Calculated properties

Calculations on a Zn atom (in C2H5Zn; bonded to C, and to O of the surface) of the adsorbed product of the step O-SiMe3* + ZnEt2 → O-ZnEt* + SiMe3Et (earlier: SiMe3(NMe2) binds at O-H and loses NMe2 as HNMe2) on (101) surface of α-cristobalite SiO₂ with a single-silanol density of 4.9 nm⁻² (θ = 0.61 nm⁻²) with HSE06 ΔSCF on r2SCAN+rVV10 geometries (remark: not checked against measurements; the product may have lower forms) yield a core-level Zn 2p3/2 binding-energy shift (relative to Zn bonded to 2 C in gaseous ZnEt2) of -0.20 eV.

With r2SCAN ΔSCF, we obtain for an O atom (neighbours Ga at 1.85 Å (which has 4 O), Zn at 1.92 Å (4 O), In at 2.14 Å (5 O), Zn at 2.42 Å (3 O); 2.54 Å from the defect) at an O vacancy (charge 0; the missing O was bonded to 1 Ga and 2 Zn; nearest metals Zn at 1.7 Å, Ga at 1.9 Å, Zn at 2.5 Å, Zn at 3.3 Å and Ga at 3.8 Å) in low-density amorphous InGaZnO₄ (5.53 g/cm³) (remark: not checked against measurements; a learned potential made the glass; it may ionize in a larger cell) a core-level O 1s binding-energy shift (relative to its element's mean in the defect-free film) of 0.24 eV.